First-principles data

When the recoil ejection of SO2 from the surface of monolayer of MoS2, then modified (S replaced by 2 O: 5.7 per nm²) (SO₂ launched as a whole along the outward normal, its S having 2 bonds to surface O and lying 0.71 Å below the outermost atom, 1.40 nm² surface cell, T = 0 K) is calculated with r2SCAN, the mean S-O bond length between it and the substrate before the kick is 1.57 Å, the average length of the S-O bonds within the group before the kick is 1.42 Å, the net Bader (AIM) charge on the group in the pre-recoil state is 1.29 e, the q(S) of the kicked atom (Bader partitioning, before recoil) is 3.93 e and the average net atomic charge (Bader) per O atom bonded to it before the recoil is applied is -1.23 e.